DFT results

an O vacancy near the interface of amorphous Al2O3 on monolayer WSe2, 4.9 Å into the amorphous Al2O3 from interface 2, at a site bonded to 3 Al
functional: HSE06+D3(BJ)
remark: one site in one model; one charge is only metastable; not converged with the cell's size; a lower structure may be missing; this method missed its lab check
transition level above valence band of monolayer WSe2 (+2/+1): 1.94 eV
transition level below conduction band of monolayer WSe2 (+2/+1): -0.19 eV
transition level above valence band of amorphous Al2O3 (+2/+1): 4.23 eV
transition level below conduction band of amorphous Al2O3 (+2/+1): 1.20 eV

H_i near the h-BN/1L-WSe2 interface, 0.5 Å into monolayer WSe2 from interface 2, bonded to 1 N in charge state +1 and to 1 B in charge state -1
functional: HSE06+D3(BJ)
remark: one site in one model; a metastable level; includes a wider rearrangement of the stack; not converged with the cell's size; this method missed its lab check
transition level above valence band of monolayer WSe2 (+1/0): 1.58 eV
transition level below conduction band of monolayer WSe2 (+1/0): 0.16 eV
transition level above valence band of h-BN (+1/0): 3.09 eV
transition level below conduction band of h-BN (+1/0): 2.44 eV
transition level above valence band of monolayer WSe2 (0/-1): 0.97 eV
transition level below conduction band of monolayer WSe2 (0/-1): 0.78 eV

O vacancy with added NH near the interface of amorphous HfO2 on single-layer WSe2, within non-crystalline HfO2, 2.0 Å from interface no. 1
functional: HISS
remark: one site in one model; one charge is only metastable; the passivant doesn't stay bonded at the defect; the same calculation in HSE06 missed its lab check
transition level above valence band of monolayer WSe2 (0/-1): 4.58 eV
transition level above valence band of monolayer WSe2 (0/-2): 2.29 eV
transition level above valence band of monolayer WSe2 (-1/-2): -0.01 eV